Formula & Symmetry & Case & Theory & Result \\
\hline
BaPtAl₃ & I4mm & - & GGA-PBEsol & average DOS within approximately ±0.2 eV of the Fermi level 0.542 states/eV per atom; Hill-averaged shear modulus G_H 34.65 GPa; polycrystalline Young's modulus (Hill) 90.05 GPa; C11 119.1 GPa; C12 35.00 GPa; C13 61.75 GPa \\
MgCd2ZnSO3 & Pm & +1.6% uniaxial strain along [010] & HSE06 hybrid DFT & theoretical E_g (direct) 1.819 eV; energy difference ΔE with respect to the unstrained lattice 1.098 meV/atom; uniaxial tensile stress (negative in compression) 1.386 GPa \\